DFT results

[DFT-PBEsol] B2 TiRu, Pb atom occupying a Ru lattice site (Pb_Ru), 1 in 16: density of states within about 0.4 eV of the Fermi energy = 0.432 states/eV per atom
[r2SCAN+rVV10] Sc3Ni7P4 (space group C2/m, no. 12), Mn atom occupying a Ni lattice site (Mn_Ni) (site 2 of 4), 1 in 14: density of states within about 0.4 eV of the Fermi energy = 0.523 states/eV per atom, DOS spin polarization near EF = 4.54 %, net μ_spin per cell = 4.237 μB, max. atomic spin moment ms = 3.340 μB
[r2SCAN+SOC] Sc6Ru5 (space group Immm, no. 71): density of states within about 0.4 eV of the Fermi energy = 0.645 states/eV per atom
[OFR2] Y3Rh3In2 (space group P63/mcm, no. 193), neutral In on the Rh site (In_Rh), 32-atom cell: density of states within about 0.4 eV of the Fermi energy = 0.645 states/eV per atom